* clean m-HfO₂(1̄11), O atom (bonded to C, and to Hf of the surface) of intact adsorbed acetic acid, coverage = 0.76/nm2: r2SCAN ΔSCF on r2SCAN+rVV10 geometries (remark: its lab check passed, but had no case like this; at best metastable, as a reacted form is lower) O 1s core-level binding energy (CLBE, from the surface's pre-adsorption vacuum level, aligned to one measured peak) 536.27 eV, ΔBE(O 1s) vs. the substrate peak 0.78 eV, initial-state part of BE(O 1s) − BE(substrate O 1s) -0.21 eV, O 1s XPS shift due to final-state effects, measured from the substrate's own peak 0.99 eV
* Al₂O₃-on-germanium system with (001) substrate orientation, mean line of the regular O atoms inside the amorphous Al2O3 in a stack: r2SCAN ΔSCF on HSE06 geometries (remark: one small model of the interface) O 1s core-level binding energy referenced to the Ge VBM, calibrated against one measured line 530.97 eV
* amorphous Al₂O₃ surface at a coverage of 7.2 OH per nm², surface O atom (bonded to H and Al, and to Si of the adsorbate; 0.3 Å below the adsorbate-free surface's top heavy atom) beside intact adsorbed SiH2, coverage = 0.90/nm2: r2SCAN ΔSCF on r2SCAN+rVV10 geometries (remark: its lab check passed, but had no case like this; one small patch, and a learned potential made the glass; the surface is metastable, as it has a lower form; at best metastable, as a reacted form is lower; a bond of the surface opens) O 1s core-level binding energy (CLBE, from the surface's pre-adsorption vacuum level, aligned to one measured peak) 538.45 eV, ΔBE(O 1s) vs. the substrate peak 2.41 eV, initial-state part of BE(O 1s) − BE(substrate O 1s) 1.69 eV, O 1s XPS shift due to final-state effects, measured from the substrate's own peak 0.72 eV
* OH-terminated m-ZrO₂(1̄11) (4.5 bridging OH nm⁻²), O atom (in C5HF6O2; bonded to C, and to Zr of the surface; one of 2 alike) of reacted hexafluoroacetylacetone (enol) (split into C5HF6O2 (on Zr) and H (on O)), coverage = 0.75/nm2: HSE06 ΔSCF on r2SCAN+rVV10 geometries (remark: its lab check passed, but had no case like this; other products may be lower; less sure, as electrons probably drifted into a level that the hole pulls down) O 1s core-level binding energy (CLBE, from the surface's pre-adsorption vacuum level, aligned to one measured peak) 536.97 eV, ΔBE(O 1s) vs. the substrate peak 2.34 eV
* adsorbate-free Mo(110), O atom (in CO; bonded to C, and to 2 Mo of the surface) of the adsorbed product of the step Ru(dmbd)(CO)3 → Ru(dmbd)(CO)2* + CO* (dmbd = 2,3-dimethylbutadiene), coverage = 0.89/nm2: r2SCAN ΔSCF on r2SCAN+rVV10 geometries (remark: its lab check passed, but had no case like this; the product may have lower forms) Fermi-referenced O 1s XPS binding energy calibrated to a single measured peak 531.59 eV
* a-HfO₂ between two TiN(001) contacts (5.2 extra O/nm²), O atom (bonded to 3 Hf at 2.01 to 2.29 Å; 4.2 Å into the amorphous HfO2 from the electrode's outer plane) in a stack: r2SCAN ΔSCF (remark: atoms' shifts narrowly missed their lab check; one small model of the interface; the stack has a lower, rebuilt form; the oxide's binding energies are probably too high) XPS binding energy of O 1s with respect to the Fermi level, calibrated to a single experimental line 530.35 eV
* Ru(0001) with one hcp-bound O atom per four top-layer Ru atoms (2×2 periodicity), O atom (in O2Ru; bonded to Ru, and to Ru of the surface) of reacted RuO4 (split into O2Ru (on Ru) and 2 × O (on Ru)), coverage = 0.99/nm2: RPBE ΔSCF on r2SCAN+rVV10 geometries (remark: its lab check passed, but had no case like this; other products may be lower) Fermi-referenced O 1s XPS binding energy calibrated to a single measured peak 529.89 eV
* surface of dried amorphous SiO₂, with exposed Si atoms under strain and 1.4 free OH per square nanometre, surface O atom (bonded to Si, and to Ta of the adsorbate; 0.9 Å below the adsorbate-free surface's top heavy atom) beside intact adsorbed TaCl5, coverage = 0.69/nm2: HSE06 ΔSCF on r2SCAN+rVV10 geometries (remark: its lab check passed, but had no case like this; one small patch, and a learned potential made the glass; the surface is metastable, as it has a lower form; at best metastable, as a reacted form is lower; a bond of the surface opens) O 1s core-level binding energy (CLBE, from the surface's pre-adsorption vacuum level, aligned to one measured peak) 535.98 eV, ΔBE(O 1s) vs. the substrate peak -2.18 eV